DFT results

Formula; Functional; Remark; Result
Ta migration along the Σ9 (221)[1-10] symmetrical tilt grain boundary in fcc Cu; DFT-PBEsol; the same calculation in r2SCAN missed its lab check; "Arrhenius activation energy for diffusion along [1-10], including any point-defect formation term 1.24 eV; Arrhenius activation energy for diffusion along [11-4], including any point-defect formation term 1.44 eV"
diffusion of O in bulk bcc Mo; DFT (r2SCAN); "this method missed its lab check; the saddle lies below the minimum in this method, so it's no true barrier"; activation energy for diffusion (including any defect formation energy) -0.02 eV